HgMgSeTe (space group R3m), +4.5% shear strain between [11-20] and [0001] by PBEsol → total energy per atom referenced to zero strain 2.148 meV atom⁻¹, shearing stress (τ) 0.504 GPa